Calculated properties

r2SCAN+rVV10+SOC gives AcBiRb2S4 [P2/m] (at a pressure of 4 GPa) a volume of 28.1 Å³/atom.

GGA-PBEsol gives AsLu2O2 [I4/mmm] a volume of 16.6 Å³/atom.

HSE06 hybrid DFT gives Fe2Co [I4/mmm] (at 8 GPa) a volume of 11.4 Å³/atom.

HISS gives CdHg3TeSe3 [Cm] a volume of 30.1 Å³/atom.

HSE06 hybrid DFT predicts that In2Ga2S5Se [C2] has a volume of 20.7 Å³/atom.

DFT-LDA predicts that HKS [P21/m] ((001) biaxial strain, ε = +2.4%) (remark: doubtful: it relaxed to a cell whose proportions differ from the given one's by over 8%) has a volume of 21.4 Å³/atom.

GGA-PBEsol gives Cd2MgSSeTe [Cm] ((001) biaxial strain, ε = +1%) a volume of 28.4 Å³/atom.

GGA-PBEsol gives AgIrS2 [R-3m] a volume of 19.2 Å³/atom.

MACE-MPA-0+D3(BJ) (machine-learned potential) predicts that Al8P5Sb3 [Pm] (+1.5% biaxial strain in the (010) plane) has a volume of 23.4 Å³/atom.

HSE06 hybrid DFT predicts that As2O2Te [I4/mmm] has a volume of 15.5 Å³/atom.

HSE12s gives Na2BiInTe4 [P2/m] a volume of 31.5 Å³/atom.

OFR2 predicts that TiVB4 [P6/mmm] (2 + 2 superlattice) has a volume of 8.1 Å³/atom.

r2SCAN meta-GGA gives Ir2ZnZr [P4/mmm] ((110) biaxial strain, ε = +1.5%) a volume of 15.8 Å³/atom.

vdW-DF2 predicts that CdSnZn2Te4 [I-4] (-1.5% uniaxial strain along [001]) has a volume of 38.1 Å³/atom.

GGA-PBEsol gives AgInSe4Si [I-4] a volume of 24.8 Å³/atom.

HSE12s+SOC predicts that ordered PbGe1.5Si1.5 [Pm] has a volume of 25.2 Å³/atom.